First-principles data

formula  case  functional  remark  result
(101)-oriented alpha-cristobalite SiO2 with 4.9 Q3 Si-OH surface sites per nm²  band of the torsion of OH bonded to Si (one mode per cell) at the reacting site after the step O-H* + SiMe3(OMe) → O-SiMe2(OMe)* + CH4, 1.6 nm² cell  DFT (PBEsol)  not checked against measurements; the product may have lower forms; less sure, as it couples to atoms that were held  infrared intensity (per cell, field normal to the surface) 4.1 km/mol
silicon (100) surface in the 2×1 reconstruction with one chlorine atom bonded to each dimer atom  surface Si atom (bonded to 3 Si, and to Si of the adsorbate; 1.9 Å below the adsorbate-free surface's top heavy atom) beside reacted SiF2 (turned into ClF2Si (with Cl from the slab, on Si)), coverage 0.85 per nm²  r2SCAN+rVV10  other products may be lower  shortest bond length Si-Si 2.36 Å; longest bond length Si-Si 2.42 Å; bond length Si-Si (to the adsorbate) 2.33 Å
a-InGaZnO (In:Ga:Zn = 2:1:3)  Zn atom (bonded to 4 O; 3.75 Å from the defect) at interstitial H (charge +1; as a hydroxyl; nearest metals Zn at 2.3 Å, Zn at 2.5 Å, Zn at 2.5 Å, Zn at 2.6 Å and Ga at 2.8 Å)  DFT (r2SCAN)  not checked against measurements; a learned potential made the glass; without the cell's charged background, about 0.2 eV higher per unit of positive charge; with the core hole its sign may differ  initial-state Zn 1s binding-energy shift (relative to its element's mean in the defect-free film) -0.59 eV; initial-state Zn 1s binding-energy shift (relative to the same atom without the defect) 0.06 eV
bare Au(111) substrate  ordered monolayer of the amine C10H6F17N (R-NH2 → RNH2*, R = 1H,1H,2H,2H-perfluorodecyl), 2.75 molecules per nm², 1 per cell  rev-vdW-DF2  this kind of calculation missed its lab check; such changes were mostly too negative; without the herringbone reconstruction  change in work function on coating -1.26 eV